MgLaZnIn2 [I-4m2], neutral In vacancy, 25-atom cell, from the pure elements by SOGGA (remark: doubtful: it includes the strain energy of another functional's geometry) => defect formation enthalpy ΔH$_f$ 1.0 eV
K2HgSeTe [P21/m], Sb substituting for Se, 1 in 6 by AM05 => total spin moment m$_s$ of the cell 1 Bohr magnetons, highest spin moment of any atom 0.293 Bohr magnetons
VPdS$_2$(11$\bar{2}$0) surface [P$\bar{6}$m2], 9.2 Å slab by TM => work function 4.6 eV
ZrS2I2 [P-1], sheet, 2 layers by rVV10 => IP 6.0 eV
TaMo2 [I4/mmm], neutral Ta vacancy, 27-atom cell, Ta-rich by DFT-r2SCAN => defect formation enthalpy ΔH$_f$ 5.0 eV
Sr$_2$FeAuO$_6$(11$\bar{2}$0) surface [R$\bar{3}$], 5.6 Å slab by DFT-r2SCAN (remark: not the ground state) => net spin moment 0.3 μ_B/atom
Na2TeI6 [R-3] by r2SCAN+D3(BJ) => polycrystalline shear modulus in the Voigt-Reuss-Hill approximation 6.73 GPa, E$_{VRH}$ 16.98 GPa, elastic stiffness constant C$_{11}$ 24.83 GPa, elastic stiffness constant C$_{12}$ 7.65 GPa, elastic stiffness constant C$_{13}$ 6.71 GPa, elastic stiffness constant C$_{33}$ 17.18 GPa
Sc$_3$Zr(11$\bar{2}$0) surface [P$\bar{6}$m2], 6.5 Å slab by HISS (remark: doubtful: it includes the strain energy of another functional's geometry) => surface energy σ 1.4 J m-2